{"formula": "Al₂In₃P₄Sb", "sg": "R3m, no. 160", "xc": "HSE06", "calculated E_gap [eV]": 0.26}
{"formula": "Li₂CaI₄", "sg": "C2/m, no. 12", "xc": "r2SCAN+D3(BJ)-ATM", "heat of formation [eV/atom]": -1.78}
{"formula": "cubic TiAl₃", "xc": "GW (G₀W₀@PBEsol)", "D(E) averaged from about 0.2 eV below to about 0.2 eV above EF [states/eV per atom]": 0.622, "avg. Fermi velocity vF [10⁵ m/s]": 5.235}
{"formula": "antiperovskite Mn₄N", "sg": "Pm3̄m, no. 221", "case": "+0.5% uniaxial strain along [001]", "xc": "LDA", "D(E) averaged from about 0.2 eV below to about 0.2 eV above EF [states/eV per atom]": 1.415, "spin polarization around the Fermi energy [%]": 16.18, "maximum atom-resolved spin moment [μB]": 3.138, "expt.": "unstrained Mn4N (Pm-3m): ordered moment 0.9 μB (for Mn, face-centre site)"}
{"formula": "HgPdAu₆", "sg": "I4/mmm, no. 139", "xc": "PBEsol", "V/N [Å³/atom]": 17.0}
{"formula": "SrNiO3", "sg": "P63mc", "xc": "PBEsol", "effective mass of electrons [m₀]": 1.53}
{"formula": "LiInS2", "sg": "P-4m2", "xc": "PET-OMat-S (machine-learned potential)", "K0 [GPa]": 39}
{"formula": "TiPdIn", "sg": "P6₃/mmc, no. 194", "xc": "HSE06", "V/N [Å³/atom]": 17.2}
{"formula": "GeS₂", "sg": "Fdd2, no. 43", "xc": "B3LYP", "calculated E_gap [eV]": 3.92, "expt.": "GeS2 (amorphous): optical gap 3.15 eV"}
{"formula": "Mg₅ZnTe₆", "sg": "P3̄1m, no. 162", "case": "+1% uniaxial strain along [0001]", "xc": "HSE06", "unit-cell edge length a [angstrom]": 7.229, "lattice parameter c [angstrom]": 6.857, "density ρ [g/cm³]": 5.096, "mean nearest-neighbor separation [angstrom]": 2.941, "distance from zinc to the closest atom in its first coordination shell [angstrom]": 2.924, "longest center-to-vertex distance in the Zn coordination polyhedron [angstrom]": 2.924}
{"formula": "ZrPbO₄", "sg": "I4̄m2, no. 119", "xc": "SevenNet-l3i5 (machine-learned potential)", "C44 [GPa]": 14.57, "polycrystalline Poisson's ratio ν (Hill average)": 0.411}
{"formula": "Hf₂VCN₂", "sg": "Imm2, no. 44", "xc": "SevenNet-l3i5 (machine-learned potential)", "remark": "not the ground state", "heat of formation [eV/atom]": -1.26}